Calculated properties

Crystal	Space group	Theory	Remark	Result
Ba2Zn2O2SeTe	P3m1	SevenNet-0 (machine-learned potential)	-	atomic volume 25.3 Å^3/atom
iron(II) oxide (FeO)	Cmcm	OFR2	-	total magnetic moment per atom 0.00 μ_B/atom
Na2In3Cl5	C2/m	r2SCAN	doubtful: two programs disagree under PBEsol	cell length a 13.71 angstrom; unit-cell parameter c 11.16 angstrom
CdZn5S6	R3m	LDA	doubtful: it includes the strain energy of another functional's geometry	ΔE_f -0.83 eV atom⁻¹